Computed values

wurtzite GaN, gold at the gallium position, charge +1, spin 3/2, about C3v symmetry, nucleus: Ga with 4 N at 1.93 to 1.96 Å, 3.25 Å from the atom with the most spin, mean of 3 alike / DD-PBE0 on HSE06 geometries / ⁶⁹Ga quadrupole coupling constant 12.9 MHz / Voronoi atomic spin population ρ 0.003 electrons
beta-Ga2O3 [C2/m, no. 12], carbon at the oxygen position paired with tin at the gallium position, charge 0, spin 1/2, on the Ga site with 6 O at a mean 2.00 Å and the O site with 3 Ga at a mean 1.87 Å, about Cs symmetry, nucleus: Ga with 6 O at 1.95 to 2.11 Å, 3.36 Å from the atom with the most spin / PBEsol on HSE06 geometries (remark: this charge is never the stable one) / ⁶⁹Ga quadrupole coupling constant 12.9 MHz / Voronoi atomic spin population ρ 0.000 electrons